Simulation summary

Calculations on Va_Zn (q = 0) (site 3 of 5) in Mg₂Zn₅O₇ (R3m) (42-atom cell, from the pure elements) with PBE+D3 (remark: doubtful: it includes the strain energy of another functional's geometry) yield a defect formation energy of 5.6 eV.